Simulation summary

Calculations on Nb2VN3 in P-6m2, No. 187 with PET-OMat-S (machine-learned potential) yield a V/N of 10.3 Å^3/atom.
With PBEsol, we obtain for Ge7C in P-43m, No. 215 (-1.5% biaxial strain parallel to (001)) a V/N of 19.5 Å^3/atom.
Calculations on Hg4SeTe3 in R3m, No. 160 (uniaxial [0001] strain of -0.5%) with AM05 yield a V/N of 33.5 Å^3/atom.
With SevenNet-0 (machine-learned potential), we obtain for ScInO3 in R32, No. 155 (+2% biaxial strain parallel to (0001)) a V/N of 12.9 Å^3/atom.
Calculations on Sr2HfMnO6 in P4/mmm, No. 123 (+2.4% biaxial strain parallel to (001)) with PET-OMat-S (machine-learned potential) (remark: not the ground state) yield a V/N of 13.6 Å^3/atom.
Calculations on Hf3TiNb2N6 in P-3m1 (+1.5% biaxial strain in the (0001) plane) with r2SCAN yield a V/N of 11.1 Å^3/atom.
With PBE, we obtain for CuPt-ordered Ga2AsSb (Pm atomic arrangement with 50% mixed pairs) a V/N of 26.9 Å^3/atom.
With SevenNet-0 (machine-learned potential), we obtain for Pb2HfTiO6 in P4/mmm (at 3 GPa) a V/N of 13.3 Å^3/atom.
Calculations on Sr2ZrTiO6 in Pmm2, No. 25 (at p = 6 GPa) with rigid-ion Morse (force field) (remark: doubtful) yield a V/N of 12.9 Å^3/atom.
Calculations on TaNbAsP in Pmm2 (-1.5% biaxial strain in the (001) plane) with PBE yield a V/N of 16.5 Å^3/atom.
With MACE-MPA-0 (machine-learned potential), we obtain for SrTiNi2Bi2 in R3m, No. 160 (+0.8% biaxial strain parallel to (0001)) a V/N of 23.5 Å^3/atom.
With PBEsol, we obtain for CdZn5STe5 in P3m1, No. 156 a V/N of 27.4 Å^3/atom.